Simulation summary

formula, symmetry, theory, result
AgCu2SbS4, I-42m, Boltzmann equation in r²SCAN+rVV10, "proportion of κ_L due to wave-like phonon tunnelling at 300 K (Boltzmann equation, r2SCAN) 10.40 %; mean relative phonon linewidth at 300 K (dispersion-corrected r2SCAN) 3.2 %"
inverse spinel magnesium gallate, Imma, DFT (r2SCAN), E_form -2.39 eV/atom
Sc2SiSe, Cmcm, DFT (r2SCAN), "root mean square Fermi velocity 3.86 10⁵ m/s; ω_p,a 2.91 eV; Drude plasma frequency for E ∥ b 2.09 eV; ω_p (E ∥ c) 3.75 eV"
AgMgInTe3, Cm, "HSE06 with spin-orbit coupling where it matters, at 300 K", HSE06 hole DOS mass 0.57 m0
NiTiTeO6, P42nm, r²SCAN+U, band strength A of the most intense infrared absorption 2522 km/mol per formula unit; total integrated infrared absorption intensity per unit volume 106.56 km/mol per Å³; fraction of the total IR intensity in the strongest line 24 %; highest Γ-point phonon frequency without LO–TO splitting 816 1/cm
HfZr2, P6/mmm, "r²SCAN, from the optical spectrum", free-carrier plasma frequency ω_p 3.81 eV
Fe2Ti2O7, C2/m, r²SCAN+U, E_form -2.48 eV/atom
Pd5Te6, C2/m, DFT (r2SCAN), V/N 23.8 Å³ per atom